We ran DFT-r2SCAN on a rhenium-for-zirconium substitution (Re_Zr) in zirconium disilicide (ZrSi2) (space group Cmcm) (remark: not checked against measurements) and found that its solution energy (against bulk Re and bulk Zr) is 3.43 eV.

When the boron-sulfur pair (B_C–S_C) in cubic diamond (carbon) (in its lowest form at each charge) is calculated with DFT-r2SCAN, the transition level above valence band (0/-1) is 4.26 eV, the pressure coefficient of the transition level's height above the valence band (0/-1) is 5 meV/GPa and the pressure coefficient of the transition level's depth below the conduction band (0/-1) is 0 meV/GPa.

We ran r2SCAN+rVV10 on antipolar orthorhombic (Pbca) HfO2 with Y on 6.25% of the cation sites and compensating vacancies on 1.56% of the O sites (clamped to the polar phase's (001) plane at -1% biaxial strain, in its own lowest orientation, one quasi-random Hf30Y2O63 cell) and found that its mean Bader charge of Y is 2.25 e, its mean Bader charge of Hf is 2.72 e and its mean Bader charge of O is -1.37 e.

When Sc(MeCp)3 adsorbed on Sc/Si-terminated ScSi(010) (axes c < a < b) is calculated with rev-vdW-DF2 (remark: this method missed its lab check; an adsorbed state has a lower form, perhaps behind a barrier), the adsorption energy (negative if bound) is -1.93 eV and the formation energy (against Sc(s), CH4(g) and H2(g)) is 14.27 eV.

When the indium-chromium pair (In_Si–Cr_i) in silicon (Si) (net spin 4 μB at charge +1 and 5 μB at charge 0) is calculated with HISS (remark: this method missed its lab check), the transition level above valence band (+1/0) is 0.44 eV and the transition level below conduction band (+1/0) is 0.98 eV.

When an O atom (bonded to 1 In and 3 Zn; 1.68 Å from the defect) at an O vacancy holding two H (charge +2; as one H on metal and a hydroxyl; the missing O was bonded to 1 In and 3 Zn; nearest metals Zn at 1.9 Å, Zn at 2.0 Å, In at 2.2 Å, Zn at 2.2 Å and Zn at 2.8 Å) in amorphous indium zinc oxide with an atomic In:Zn ratio of 1:2 is calculated with HSE06 on r2SCAN geometries (remark: such values missed their lab check; a learned potential made the glass), the quadrupole coupling C_Q of ¹⁷O is -1.86 MHz.

We ran RPBE//rev-vdW-DF2 on the elementary step CH3OH* → CH3O* + H* on I-covered Mo(110) with 6.2 preadsorbed I atoms per nm² (1.12 nm² cell) and found that its reverse activation barrier from the separately adsorbed products is 1.59 eV and its energy of the transition state less that on the clean surface, both relative to the gas is 0.73 eV.

We ran DFT-PBEsol on perovskite (SrZrO3)_8 containing 1 Zr-site Y and 1 O-site F (lowest arrangement found, stress-free, space group P1, pseudocubic axes a ≤ b ≤ c) (remark: the same calculation in PBEsol on the r2SCAN+rVV10 structure missed its lab check) and found that its optical permittivity along a is 4.42, its optical permittivity along b is 4.53 and its optical permittivity along c is 4.53.

When an O vacancy with added N near the interface of amorphous HfO2 on amorphous InGaZn4O7 (0.2 Å into the amorphous HfO2 from interface 1) is calculated with DFT-HSE06 (remark: one site in one model; includes a wider rearrangement of the stack; not checked against measurements), the binding energy (positive if bound) relative to a free N atom (charge +1 before and after) is 5.13 eV.

We ran PBE0-D3(BJ)/SMD//B3LYP-D4 on the aqueous scission of the silicon–oxygen bond in SiF3-OSi(OH)3 (a molecular model for SiO2) by H3PO4 in the presence of H3O⁺ (3 further explicit waters, etchant at 1 mol/L, its parts already together, associative path) (remark: this method missed its lab check; in ωB97M-V/SMD it lies below a neighboring minimum, so is no barrier from that side) and found that its Gibbs energy of the first transition state relative to the separated reactants (Si-O forms and H transfer, 25 °C) is 30.1 kJ/mol.

We ran RPBE//rev-vdW-DF2 on the reaction TiF4(g) + 8 SiH2I2(g) → TiSi2(s) + 4 SiI4(g) + 2 SiF2(g) + 8 H2(g) (remark: this method missed its lab check, putting depositions too far uphill) and found that its electronic reaction energy is 2.87 eV, its reaction free energy with each gas at 1 bar (200 °C) is 0.48 eV, its reaction free energy with each gas at 1 bar (300 °C) is 0.04 eV and its reaction free energy with each gas at 1 bar (400 °C) is -0.40 eV.

We ran r2SCAN+rVV10 on the reaction Si-N + HCl → Si-Cl + H-N of one molecule with one Si-N bond in amorphous Si52N56H16 (a model of Si-rich SiN:H at 13 at.% H concentration) (at one 1.76 Å bond picked for a low product, with the attacked Si bonded to 1 H, 2 N and 1 Si, and the leaving N to 3 Si at angles of 119° and 125° to the bond, before the molecule comes) (remark: the glass is a bond-switching model) and found that its Bader charge of the attacked Si is 2.19 e and its Bader charge of the leaving N is -2.31 e.

When the gas-phase dissociation TePh2 → TePh + Ph is calculated with PBE0-D3(BJ)//ωB97X-D3(BJ) (remark: not checked against measurements), the bond dissociation energy at 0 K is 2.63 eV.

We ran DFT-r2SCAN on the silicon-silicon pair (Si_In–Si_In) in c-indium oxide (charge +2, C1 symmetry, atom: the defect's Si with the shorter distance to its nearest O, with 4 O as neighbours) (remark: further local modes may be missing) and found that its on-site force constant (stiffest axis, with all other atoms held) is 34.9 eV/Å², its on-site force constant (middle axis, with all other atoms held) is 33.9 eV/Å² and its on-site force constant (softest axis, with all other atoms held) is 30.1 eV/Å².

We ran DFT-HSE06 on B on Si's site next to a vacancy of Si in 3C-SiC (space group F-43m) (3C polytype, charge -1, spin 1, about Cs symmetry, nucleus: C with 1 B at 1.66 Å and 2 Si at 1.88 Å, 3.58 Å from the atom with the most spin) (remark: the ground state is unsure; may be spin-contaminated) and found that its principal ¹³C hyperfine value (smallest in size) is -4.66 MHz, its principal ¹³C hyperfine value (middle in size) is -4.68 MHz, its principal ¹³C hyperfine value (largest in size) is -67.0 MHz and its core-polarization part of the isotropic ¹³C hyperfine coupling is 23.7 MHz.

When Sb randomly substituted for Cu in copper (Cu) (space group Fm-3m) (12.0 per 100 lattice sites, atoms at rest, averaged over directions) is calculated with LDA + Kubo-Greenwood on PBEsol geometries (remark: the lattice partly rebuilt itself on relaxing; a cell changed shape, which a film might not allow), the residual resistivity is 43.1 μΩ cm and the residual resistivity per defect concentration is 3.6 μΩ cm per % of sites.